Simulation summary

Within r2SCAN+rVV10, an unsupported 2-cation-layer ZrO₂ (110) slab cleaved from the tetragonal P42/nmc phase (each surface loses 2 O per 26 Å² cell and gains 2 F per O lost, hkl referred to a 3.6 × 3.6 × 5.2 Å cell) (remark: not checked against measurements; the film left that phase as it relaxed, and what it became depends on the search) is found to have a separation of cation layers 1 and 2 (layer 1 outermost, mean of the two faces) of 2.825 Å.

a slab model of the monoclinic Hf₀.₅Zr₀.₅O₂ (1̄11) surface (P21/c, free-standing, 2 cation layers) (ordered in alternate Hf and Zr planes, lattice relaxed in the film plane, areas from the initial cut, zero adsorbate coverage) was studied in r2SCAN+rVV10 (remark: not checked against measurements), where its cation interlayer distance d_1,2, counted from the higher-vacuum-level face equals 3.231 Å.